| Formula | Symmetry | Case | Method | Remark | Result |
|---|---|---|---|---|---|
| Cl on O's site in amorphous In-Ga-Zn oxide (In:Ga:Zn = 5:1:3) | - | at an O site originally bonded to Ga at 1.79 Å, Zn at 1.88 Å, In at 2.10 Å, Fermi level at the conduction band minimum, against ½Cl2 and ½O2 | DD-PBE0 | a learned potential made the glass; not checked against measurements; one site in one model | formation energy at charge +1 2.26 eV; formation energy at charge -1 3.63 eV |
| gas-phase dissociative ionization e⁻ + AsCl2(OEt) → AsCl2 + OEt⁺ (rearranged) + 2 e⁻ | - | - | CCSD(T)//ωB97X-D3(BJ) | not checked against measurements | minimum energy thermochemically required for the reaction at 0 K 9.60 eV |
| amorphous oxide with a metal composition of In:Ga:Zn = 1:1:4 | - | O atom (bonded to 1 In, 1 Ga and 2 Zn; 3.32 Å from the defect) at an O vacancy holding two H (charge +2; as one H on metal and a hydroxyl; the missing O was bonded to 1 In and 3 Zn; nearest metals Zn at 1.9 Å, Zn at 2.0 Å, Zn at 2.4 Å, In at 2.6 Å and Ga at 3.1 Å) | r2SCAN | such values missed their lab check; a learned potential made the glass | ¹⁷O quadrupole coupling constant (C_Q) -1.80 MHz; η (EFG) 0.77 |
| F-loss channel forming TiHF⁻ in DEA to gaseous TiHF2 | - | - | CCSD(T)//ωB97X-D3(BJ) | not checked against measurements; a ground state's spin is unsure | minimum energy thermochemically required for the reaction at 0 K 5.79 eV |
| amorphous In-Ga-Zn oxide (In:Ga:Zn = 1:1:2) | - | Zn atom (bonded to 5 O and 1 H; to 5 O without the defect; 1.86 Å from the defect) at interstitial H (charge -1; as H on metal; nearest metals Zn at 1.7 Å, Zn at 1.9 Å, In at 2.2 Å, Zn at 2.7 Å and Ga at 3.5 Å) | r2SCAN | such values missed their lab check; a learned potential made the glass; usually not the lowest form at this charge | ⁶⁷Zn quadrupole coupling constant (C_Q) 21.3 MHz; η (EFG) 0.82 |
| methyl-functionalized amorphous SiO2 (model of SiOCH) with 2.8 Si-CH3/nm² and 1.4 OH/nm² | - | reaction O-H* + MoO2Cl2 → O-MoO2Cl* + HCl at a full inhibitor layer of acetylacetone (enol) (bound by Hacac + OH* → C5H7O2* + H2O; 0.7 per nm²), 1.45 nm² supercell, gas pressure 10 Pa | transition-state theory on HSE06-D3(BJ)//r²SCAN+rVV10 | not checked against measurements; one patch of a glass that a learned potential made; the slab may have a lower form; with estimated vibrations | log10 of the net rate per site in s⁻¹ at 250 °C, for this reaction in the absence of competing ones -14.0; log10 of the net rate per site in s⁻¹ at 400 °C, for this reaction in the absence of competing ones -11.0; log10 of the net rate per site in s⁻¹ at 550 °C, for this reaction in the absence of competing ones -9.0 |
| surface reaction Rh(CH2CHCH2)2(CH2CCH2)(a) → Rh(CH2CHCH2)2(a) + CH2CCH2(a) on Si-terminated MnP-structured RhSi(011) (axes b < a < c) | - | - | optB88-vdW//rev-vdW-DF2 | this method puts whole depositions too far uphill | ΔE_r (each adsorbed species calculated separately) -0.56 eV |
| 0.25 ML O(fcc)/Ir(111)-(2×2) | - | C atom (bonded to 3 H and S) of intact adsorbed MeSH, adsorbate coverage of 0.98 per nm² | r²SCAN on r²SCAN+rVV10 geometries | - | C Bader charge (ground state) -0.18 e; Bader charge on core-ionised C, counting the hole's positive charge -1.15 e; change in adsorbate Bader electron population from the ground state to the core-hole state (overestimates electron transfer) 0.50 |
| cubic diamond (C) | - | complex of a vacancy and a H interstitial, charge -1, spin 1, about C3v symmetry, nucleus: C with 4 C at 1.50 to 1.55 Å, 1.5 Å from the atom with the most spin, mean of 6 alike | r²SCAN on HSE06 geometries | in a test radical the isotropic part was over 25% off the all-electron value | ¹³C Fermi contact term a -6.49 MHz; dipolar part of the ¹³C hyperfine interaction, (A∥ − A_iso)/2 1.12 MHz |
| amorphous InGaZnO4 (cooled at 270 K/ps) | - | Zn atom (neighbours O at 1.88, 1.95 and 2.05 Å; H at 1.75 Å; nearest metal Zn at 2.62 Å; 1.75 Å from the defect) at an O vacancy holding two H (charge 0; as two H on metals; the missing O was bonded to 1 In, 1 Ga and 2 Zn; nearest metals Ga at 1.8 Å, Zn at 2.0 Å, In at 2.2 Å, Zn at 2.3 Å and In at 3.6 Å) | HSE06 on r²SCAN geometries | such values missed their lab check; a learned potential made the glass | ⁶⁷Zn quadrupole coupling constant (C_Q) 22.9 MHz; η (EFG) 0.83 |
| molecule of O2 occupying an interstice in an amorphous oxide of In and Zn in the atomic ratio 5:1 | - | at a site beside a void where it rests at charge 0 as a triplet O2 molecule, with O bonded to In at 2.64 Å, and O bonded to In at 2.47 Å | r2SCAN | a learned potential made the glass; not checked against measurements, and a related check on crystals missed; one site in one model | transition level ε(-/0) measured down from the CBM 0.30 eV |
| MeOH adsorbed on hydroxylated bixbyite Y2O3(111), with 3.1 bridging OH per nm² | - | adsorbed as the whole molecule, 0.52 per square nanometre | RPBE-D3//r²SCAN+rVV10 | not checked against measurements; a bond of the surface opens | adsorption energy E_ads (negative = exothermic) -0.98 eV |
| an O vacancy near the interface of amorphous HfO2 on amorphous SiO2 | - | 5.4 Å into the amorphous SiO2 from interface 1, total charge 0, reaction: Si-Si + H2 → Si-H + H-Si | RPBE + transition-state theory with a kT/h prefactor | one path at one site in one model; the products have a lower arrangement; not checked against measurements | log10 k_−1 (k_−1 in s⁻¹, reverse step, ZPE-corrected) at 125 °C -10.6; log10 k_−1 (k_−1 in s⁻¹, reverse step, ZPE-corrected) at 400 °C -0.8 |
| wurtzite Al0.75Sc0.25N:Hf with 6.25% cation-site substitution and 2.08% of cation sites vacant for charge compensation | - | (0001) film, 0% biaxial strain, one Al32Sc12Hf3N48 SQS | LDA | not checked against measurements | unit-cell dimension a 3.258 Å; unit-cell parameter c 4.850 Å |
| beta-Si3N4 | P63/m | interstitial Ti, charge +2, spin 1, about S6 symmetry, nucleus: N with 3 Si at 1.70 to 1.73 Å, 4.47 Å from the atom with the most spin, mean of 6 alike | HSE06 | - | ¹⁴N isotropic hyperfine coupling constant 0.34 MHz; ¹⁴N anisotropic hyperfine constant b (A∥ = a + 2b) 0.11 MHz; ¹⁴N nuclear quadrupole coupling constant -2.39 MHz; quadrupole asymmetry parameter 0.05; N↑ − N↓ in the atom's Voronoi cell 0.002 electrons; N_p↑ − N_p↓ in the atom's PAW sphere 0.001 electrons |
| SiCl2N(CH3)2 adsorbed on Si-terminated C49-TiSi2(021) (axes a < c < b) | - | - | rev-vdW-DF2 | - | adsorbate net charge from Bader charge analysis -0.64 e; adsorbate-induced work function change, one adsorbate per 1.36 nm² -0.36 eV; highest harmonic vibrational frequency of the adsorbate 3032 cm-1 |
| W | No. 229 | antimony on the tungsten sublattice at the γ_us configuration for (112) slip by 1/2[11-1] | RPBE on r²SCAN geometries | not checked against measurements | segregation energy at the site closest to the fault plane (negative = bound) -1.303 eV |
| near-interfacial V_O in an amorphous ZrO2/SiO2 bilayer, both layers amorphous | - | 1.2 Å into the amorphous ZrO2 from interface 1, total charge +1, reaction: H in the O vacancy → the vacancy + H on a nearby anion | HISS + transition-state theory with a kT/h prefactor | one path at one site in one model; an end point may not be fully relaxed; more than one step, with one saddle converged; not checked against measurements | common logarithm of the forward rate coefficient in s⁻¹, with zero-point correction, at 125 °C -22.4; common logarithm of the forward rate coefficient in s⁻¹, with zero-point correction, at 400 °C -7.7 |
| short-circuited TiN(111)/wz-Zn0.67Mg0.33O(0001)/TiN(111) heterostructure with each electrode terminated by its N plane | - | 8 cation layers, ordered alloy whose minority cations form zigzag chains, rocksalt TiN pseudomorphic to the film, single ferroelectric domain, abrupt junctions | r²SCAN+rVV10 | not checked against measurements; the electrode is strained by up to 6.1%; an electrode reconstructed; a band edge is near the Fermi level in r2SCAN+rVV10, so carriers may spill into the film | zero-field OOP polarization of the mid-film geometry (layered-hexagonal ref.) 84.8 μC/cm²; electric displacement at the centre of the film 86.5 μC/cm² |
| wurtzite Zn0.67Mg0.33O with Ti on 2.08% of the cation sites and compensating vacancies on 2.08% of the cation sites | - | stress-free, one quasi-random Zn30Mg16TiO48 cell, uniform polarization reversal through the layered hexagonal structure | HSE06 on r²SCAN+rVV10 geometries | - | computed band gap (at the transition state) 3.2 eV |
| gas-phase SbCl2⁺ production via e⁻ + SbCl2(SH) → SbCl2⁺ + SH + 2e⁻ | - | - | PBE0-D3(BJ)//ωB97X-D3(BJ) | not checked against measurements | minimum energy thermochemically required for the reaction at 0 K 10.92 eV |
| MoO2Br2 adsorbed on Mo/N-terminated β-Mo2N(001) | - | - | optB88-vdW//rev-vdW-DF2 | the same calculation in rev-vdW-DF2 missed its lab check | E_ads (negative if bound) -5.53 eV; E_form using solid Mo and HBr, H2O and H2 gases as references -6.50 eV |
| antipolar orthorhombic (Pbca) Hf0.5Zr0.5O2 | - | clamped to the polar phase's (001) plane at 0% biaxial strain, in its own lowest orientation, one quasi-random Hf16Zr16O64 cell | r²SCAN+rVV10 | - | ECN of Hf 6.9; mean interatomic distance from Hf to its bonded neighbors 2.135 Å; ECN of Zr 6.8; mean interatomic distance from Zr to its bonded neighbors 2.147 Å; ECN of O 3.5; mean interatomic distance from O to its bonded neighbors 2.139 Å |
| amorphous TiO2 | - | reaction Ti-O + NH3 → Ti-NH2 + H-O of one molecule with one Ti-O bond, at one 2.02 Å bond picked as typical, with the attacked Ti bonded to 6 O, and the leaving O to 3 Ti at angles of 109° and 129° to the bond | transition-state theory on r²SCAN+rVV10 | not checked against measurements; a learned potential made the glass; other bonds change too; the search is unsure in glasses with a metal; rough, as the saddle's unstable mode wasn't resolved; the attacked bond doesn't fully break; no tunnelling or back reaction | base-10 logarithm of the unimolecular rate constant in s⁻¹ for reaction of the pre-reactive complex at 400 °C 7.1; base-10 logarithm of the per-bond reaction rate in s⁻¹ under equilibrium with the gas phase (p = 1 bar, T = 400 °C) -13.9; base-10 logarithm of the unimolecular rate constant in s⁻¹ for reaction of the pre-reactive complex at 900 °C 9.8; base-10 logarithm of the per-bond reaction rate in s⁻¹ under equilibrium with the gas phase (p = 1 bar, T = 900 °C) -6.0 |
| amorphous oxide with a metal composition of In:Ga:Zn = 1:3:2 | - | O atom (bonded to 2 Ga and 1 Zn at 1.85 to 2.05 Å), quenched, defect-free, sample ID 3 | r2SCAN | such values missed their lab check; a learned potential made the glass | ¹⁷O quadrupole coupling constant (C_Q) 3.81 MHz; η (EFG) 0.51 |
| OCCHCO* → CHCO* + CO* on Ru(10-11) | - | - | harmonic transition-state theory on rev-vdW-DF2 | this method missed its lab check on barriers | log10(k_f/s⁻¹) at 200 °C 4.2; log10(k_f/s⁻¹) at 300 °C 6.0; log10(k_f/s⁻¹) at 400 °C 7.2; log10(k_rev/s⁻¹) at 300 °C, per site at unit coverages 0.8 |
| Si | - | complex of substitutional N and a Ni interstitial, charge +1, Cs symmetry, local vibrational mode: the only one found about its light atoms | r2SCAN | the structure may be metastable in r2SCAN; further local modes may be missing | fraction of the mode's kinetic energy localized on the defect's N atom 0.84; mode KE fraction on one Si (1.88 Å from defect N) 0.07; mode KE fraction on one Ni (1.93 Å from defect N) 0.04; mode KE fraction on one Si (1.93 Å from defect N) 0.02; displacement angle θ relative to ⟨111⟩ (defect N) 1 deg |
| wurtzite GaN | P63mc | C on N's site | r²SCAN with HSE06 band edges | this method missed its lab check on levels | ZPL position for electron capture by a center of charge 0 2.23 eV; lattice relaxation energy for electron capture by the 0 charge state 0.44 eV; mean energy of the phonons coupled to electron capture by a center of charge 0 63 meV; Huang–Rhys factor (lower bound) for electron capture in the 0 charge state 7.0; classical barrier for electron capture by multiphonon emission at a center of charge 0 1.84 eV; photoluminescence linewidth at 300 K for recombination of a conduction-band electron with the defect in charge state 0 0.43 eV |
| cubic Sc2O3 | No. 206 | H interstitial, ground-state structure at each charge state q | HSE06 | not checked against measurements | CTL (+1/-1) referenced to the valence band edge, cell volume changed hydrostatically by -1.5% 3.804 eV; CTL (+1/-1) referenced to the valence band edge, cell volume changed hydrostatically by +1.5% 3.785 eV; ε(+1/-1) − E_VBM at -2% (001) biaxial strain, lowest-energy orientation 3.791 eV; ε(+1/-1) − E_VBM at +2% (001) biaxial strain, lowest-energy orientation 3.716 eV; (+1/-1) charge transition level above the VBM at -1% strain under uniaxial stress along [110], most favorable defect orientation 3.789 eV; (+1/-1) charge transition level above the VBM at +1% strain under uniaxial stress along [110], most favorable defect orientation 3.778 eV |
| otherwise bare Ge(001)-(2×1) | - | reaction SiH2* → Si* + H2(g) (elimination from an adsorbed fragment; the group's H leaves with one of its own H atoms) bridging the two atoms of one dimer (Ge and Ge), in-plane supercell area 2.56 nm² | rev-vdW-DF2//r²SCAN+rVV10 | not checked against measurements; a higher saddle may lie on the way; the saddle covers only part of the step | E_a 1.57 eV; backward barrier from the adsorbed products 0.60 eV |
| bixbyite In2O3 | Ia-3 | F on O's site, charge +1, no free-carrier scattering, 1e20 defects/cm³, 300 K, relaxation-time approximation | r²SCAN + T-matrix and Boltzmann transport | this method missed its lab check on dopants that give free carriers; the defect's scattering is probably a little low; the change in the bonds probably reaches beyond the atoms calculated | frequency below which phonons carry 50% of the heat 1.5 THz; phonon mean free path at 50% cumulative thermal conductivity 120 nm |
| Si on the Al site at the 180° domain boundary on the (10-10) plane in wurtzite AlN | - | IDB* zigzag inversion boundary, net charge +1 on the defect, defect density on the wall 1 per 185 Å² | r²SCAN+rVV10 | not checked against measurements; uncorrected for its images' field, which can attract the wall | defect–domain-wall binding energy (positive = attractive) 0.097 eV; defect energy offset between the two domains, magnitude 0.000 eV |